DFT results

[DFT-PBEsol] ZrSnI4Cl2 (No. 2): V/N = 35.8 A^3/atom
[HSE12] A15 IrMo3, -2% axial strain in the [111] direction: lowest zone-center optical phonon frequency (negative if imaginary) = 66.65 cm⁻¹
[DFT-HSE06] AlCu2BSe4 (No. 82), +3% axial strain in the [001] direction: calculated VBM–CBM gap = 2.59 eV
[DFT-r2SCAN] CuAl2W (No. 123): D_calc = 8.860 g/cm3, mean nearest-neighbor separation = 2.635 Å, lattice parameter a = 2.724 Å, cell length c = 7.610 Å, ⟨d_NN⟩ (Al site, 12-fold coordination) = 2.714 Å
[DFT-PBEsol] CaSc2SnO6 (R3): lowest zone-center optical phonon frequency (negative if imaginary) = 168.4 cm⁻¹, mean high-frequency relative permittivity = 4.436, directionally averaged long-wavelength refractive index = 2.106, Δn (n_e − n_o) = -0.071
[DFT-PBEsol] lithium potassium tungstate (KLiWO4) (No. 82): lowest zone-center optical phonon frequency (negative if imaginary) = 93.91 cm⁻¹, mean high-frequency relative permittivity = 2.631, directionally averaged long-wavelength refractive index = 1.622, Δn (n_e − n_o) = 0.010
[DFT-PBEsol] SnGeC (No. 22): mean density of states in a window of roughly ±0.4 eV centred on E_F = 0.368 states/eV per atom, highest zone-center phonon frequency of the computed cell = 640.9 cm⁻¹
[r2SCAN+D3(BJ)] BTeF (No. 38): direction-averaged hole mass m_h (harmonic mean) = 0.540 m_0
[DFT-r2SCAN] Li2SiS3 (No. 36), at 4 GPa (remark: without LO-TO splitting): ω_max(Γ) = 616 cm⁻¹
[DFT-r2SCAN] AuBO2 (No. 9): lowest zone-center optical phonon frequency (negative if imaginary) = 78.22 cm⁻¹, mean high-frequency relative permittivity = 4.180, directionally averaged long-wavelength refractive index = 2.045
[DFT-r2SCAN] B5P2AsSb2 (No. 160): m_e* = 0.34 m_0
[RS-DDH] In2BiSbS6 (Pmn21): calculated smallest valence-to-conduction band gap at the same k-point = 2.484 eV
[GAM] MoKCs2BrF5 (No. 107): total magnetic moment per atom = 0.30 μ_B/atom
[DFT-PBEsol] Rh2AgIn (P4/mmm) (remark: without LO-TO splitting): ω_max(Γ) = 204 cm⁻¹
[DFT-PBEsol] PdPt4MgSb (No. 123): mean density of states in a window of roughly ±0.2 eV centred on E_F = 0.375 states/eV per atom, Hill-averaged shear modulus G_H = 71.10 GPa, E_Hill = 189.2 GPa, single-crystal elastic constant C11 = 253.3 GPa, single-crystal elastic constant C12 = 160.6 GPa, single-crystal elastic constant C13 = 150.2 GPa
[DFT-r2SCAN] Si2Ge3C (No. 44): lattice parameter a = 3.681 Å, b = 11.12 Å, cell length c = 5.240 Å, D_calc = 4.430 g/cm3, mean nearest-neighbor separation = 2.141 Å, shortest center-to-vertex distance in the Ge coordination polyhedron = 2.000 Å